Calculated properties

compound & system & method & remark & result \\
\hline
clean Ge(001)-2×1 & reaction SiH3CH3(g) → SiH3* + CH3* (dissociative adsorption; the two halves go to neighbouring atoms of two dimers in one row) at whichever two nearby dimer atoms give the lowest path (bare Ge and bare Ge), 2.56 nm² cell & HSE06-D3(BJ)//r2SCAN+rVV10 & r2SCAN+rVV10 missed its lab check on barriers; a lower path may exist & activation barrier (from the adsorbed state) 1.41 eV; transition-state energy (relative to the separated reactants) 0.78 eV; reverse barrier 2.06 eV; overall barrier (largest rise from any state to a later one) 1.41 eV \\
(0001) face of beta-Si$_3$N$_4$ carrying 6.0 OH and 6.0 NH groups per square nanometer & etch step (*N)2(*NH)Si(OH) + HF(g) + H2O(g) → (*N)(*NH)SiF(OH) + *NH + H2O(g) (HF breaking the Si-N back bond (to *N), with H2O as the proton's relay), 1.50 nm² cell & r2SCAN+rVV10 & this method missed its lab check on barriers; a higher saddle may lie on the way; the saddle covers only a later part of the step; the surface is metastable, as it has a lower form & activation barrier (from the adsorbed state) 1.31 eV; transition-state energy (relative to the separated reactants) 0.00 eV; overall barrier (largest rise from any state to a later one, desorption included) 1.31 eV \\
hydroxylated (001) surface of anatase TiO$_2$, bearing 4.7 terminal OH groups per square nanometre & reaction O-H* + O-Ti(OMe)3* → (O)2Ti(OMe)2* + MeOH (later ligand exchange; following O-H* + Ti(OMe)4 → O-Ti(OMe)3* + MeOH; the grafted Ti is bonded to one O and one OH of the surface), 1.28 nm² cell & rev-vdW-DF2//r2SCAN+rVV10 & r2SCAN+rVV10 missed its lab check on barriers; may be largely strain & activation barrier 0.70 eV; reverse barrier (from the adsorbed products) 0.03 eV \\
(10-10) face of α-quartz SiO$_2$ carrying 7.6 vicinal silanol groups per nm² & etch step (*O)3Si(OH) + HF(g) → (*O)2SiF(OH) + *OH (HF breaking the Si-O back bond, with a neighbouring group of the surface as the proton's relay), 1.31 nm² cell & HSE06-D3(BJ)//r2SCAN+rVV10 with a ωB97M-V cluster correction & r2SCAN+rVV10 missed its lab check on barriers & activation barrier (from the adsorbed state) 2.25 eV; transition-state energy (relative to the separated reactants) 1.63 eV; reverse barrier 1.72 eV \\
LaF$_3$(0001) slab & ligand transfer F* + AlCl(CH3)2 → Cl* + AlF(CH3)2, which hands Cl to a top La atom (originally bonded to 9 F; already with 1 Cl in place of as many F), 1.33 nm² cell & HSE06-D3(BJ)//r2SCAN+rVV10 & r2SCAN+rVV10 missed its lab check on barriers; a higher saddle may lie on the way; a lower path may exist; other bonds change too; the products lie above the transition state; the saddle covers only part of the step; the saddle may be that of another motion & activation barrier (from the adsorbed state) 0.36 eV; transition-state energy (relative to the separated reactants) -1.60 eV \\
monoclinic ZrO$_2$(-111) surface, hydroxylated to 2.3 terminal OH nm⁻² and 2.3 bridging OH nm⁻², with 2.3 H$_2$O nm⁻² & reaction O-H* + Ti(NMe2)4 → O-Ti(NMe2)3* + HNMe2 (first ligand exchange), 1.33 nm² cell & r2SCAN+rVV10 & this method missed its lab check on barriers; a barrierless path may exist; a lower path may exist & activation barrier (from the adsorbed state) 0.19 eV; transition-state energy (relative to the separated reactants) -0.82 eV; reverse barrier (from the adsorbed products) 0.58 eV; overall barrier (largest rise from any state to a later one, desorption included) 0.19 eV \\
a-LaAlO$_3$ & reaction Al-O + H2 → Al-H + H-O of one molecule with one Al-O bond, at the bond with the lowest transition state found & rev-vdW-DF2 on r2SCAN+rVV10 geometries & barely checked against measurements; a learned potential made the glass; probably about 0.2 eV too low, to judge by coupled cluster on molecules; the search is unsure in glasses with a metal; the molecule may have easier ways to react; the attacked bond doesn't fully break & activation barrier (from the molecule's lowest state beside the bond) 0.95 eV \\
hydroxylated monoclinic HfO$_2$(-111) with 2.3 terminal and 2.3 bridging OH/nm² & reaction O-H* + HfCl4 → O-HfCl3* + HCl (first ligand exchange), 1.31 nm² cell & ωB97M-V//r2SCAN+rVV10 & r2SCAN+rVV10 missed its lab check on barriers; other bonds change too & activation barrier (from the adsorbed state) 1.21 eV \\